Calculated properties

Task: estimate the GGA-PBEsol result for NiGe (#12) (ε_biax = +1.5% in the (001) plane).
Answer: density of states within about 0.2 eV of the Fermi energy 0.403 states/eV per atom, strain-induced change in total energy 4.657 meV/atom and mean in-plane normal stress in the tension-positive convention 3.749 GPa

Task: estimate the GGA-PBEsol result for RhFe₄Mn₅ (#123).
Answer: density of states within about 0.2 eV of the Fermi energy 1.119 states/eV per atom, spin polarisation near the Fermi level 59.90 %, largest local magnetic moment (spin contribution) 2.619 μ_B, MAE per atom (> 0 for easy axis) 0.010 meV/atom, E_MCA/V (easy axis positive) 0.147 MJ/m³ and local orbital moment on the most magnetic species 0.015 μ_B

Task: estimate the r²SCAN result for Ga₂Cu₃Pt₂ (#160).
Answer: density of states within about 0.2 eV of the Fermi energy 0.377 states/eV per atom

Task: estimate the DFT-LDA result for Y2Ni3MnGe4 (P-4m2).
Answer: density of states within about 0.2 eV of the Fermi energy 0.579 states/eV per atom and largest local magnetic moment (spin contribution) 2.507 μ_B

Q: What does GGA-PBEsol give for B₅N₄Sb (#44) (lattice parameters set to B₅N₄As values)?
A: The density of states within about 0.2 eV of the Fermi energy is 0.102 states/eV per atom.

Q: What does DFT-LDA give for TaVSi (P4/nmm)?
A: The density of states within about 0.2 eV of the Fermi energy is 0.551 states/eV per atom.

Q: What does r2SCAN+rVV10 give for Sn₂TiSe₆ (#148) (lattice parameters set to TiSn₂S₆ values)?
A: The density of states within about 0.2 eV of the Fermi energy is 0.199 states/eV per atom.

Q: What does r²SCAN give for inverse perovskite InLa₃N (ε_biax = +3% in the (001) plane)?
A: The density of states within about 0.2 eV of the Fermi energy is 0.448 states/eV per atom, the strain-induced change in total energy is 20.42 meV/atom and the mean in-plane normal stress in the tension-positive convention is 3.894 GPa.